DFT results

hydroxylated m-ZrO₂(001) slab with 7.5 bridge-bonded OH per nm² of surface, surface Zr atom (bonded to 6 O, and to N of the adsorbate; 1.0 Å below the adsorbate-free surface's top heavy atom) beside the adsorbed product of the step O-H* + Hf(NMe2)4 → O-Hf(NMe2)3* + HNMe2, surface coverage 0.93 nm⁻² by r2SCAN on r2SCAN+rVV10 geometries (remark: the product may have lower forms) => Bader charge of Zr (ground state) 2.64 e, Bader charge of Zr (with the core hole, counting its charge) 2.66 e